Computed values

Crystal  System  Theory  Remark  ΔE_seg for the most stable segregation site, bulk Mo substitutional reference (negative = attractive) [eV]
Sb-doped Σ19 (116)[1-10] symmetric tilt grain boundary in bcc Mo  solute coverage of one atom per 0.61 nm²  RPBE  the same calculation in r2SCAN missed its lab check  -1.17